Calculated properties

## rhombohedral As₂Cl₂Mg [R3̄m]
HSE06+D3 results
calculated E_gap: 2.34 eV

## orthorhombic MgN₃Ti₂ [Fddd]
r2SCAN, with independent particles results
k_film(248 nm): 1.42
film RI at 248 nm: 2.87

## tetragonal H₂Zn (221) [P4₂/mnm]
r2SCAN results
ionization energy: 5.70 eV

## trigonal C₃Cl₇FHf₄V₃ [P3m1]
r2SCAN results
incompressibility: 35 GPa

## La2FeRhO6 [P21/c]
r2SCAN results
formation energy from the elements: -2.60 eV per atom

## monoclinic CaF₂LaO₄P [Cc]
r2SCAN results
formation energy from the elements: -3.56 eV per atom

## Ge3SiTe6 [P1]
strained cells' levels (r2SCAN, without spin-orbit coupling) results
deformation potential Ξ of the conduction band: 0.9 eV

## monoclinic Mo₃Nb₂O₁₄ [P2₁/m]
r2SCAN+U, of the electrons alone, at long wavelengths results
RI: 2.228
Δn: 0.268

## monoclinic ordered Cd₀.₅Zn₀.₅P₂ [Pc]
HSEsol results
total (electronic + ionic) dielectric constant: 9.6

## trigonal I₃Tl (112̄1) [P3̄c1]
r2SCAN+rVV10 results
surface energy per unit area: 0.21 J/m²

## tetragonal BeSe₂Zn [I4̄2d], temperature: 300
Boltzmann equation in r2SCAN+rVV10 results
r2SCAN BTE lattice thermal conductivity at 300 K, averaged over x, y and z: 18.53 W/m-K
minimum over directions of the lattice thermal conductivity (LTC) at 300 K using r²SCAN with a dispersion correction: 18.2 W/m-K
κL,max/κL,min at 300 K (r2SCAN, BTE): 1.03
mean ratio of phonon line width to phonon frequency at 300 K (DFT-BTE, r2SCAN): 0.50 %
relative coherence contribution to the lattice thermal conductivity at 300 K (BTE, r2SCAN): 1.00 %

## orthorhombic BaO₄Ru [Pnma]
r2SCAN results
maximum local magnetic moment: 0.79 μB
magnetization: 0.00 T
min(E_non-FM) − EFM: -12 meV per magnetic atom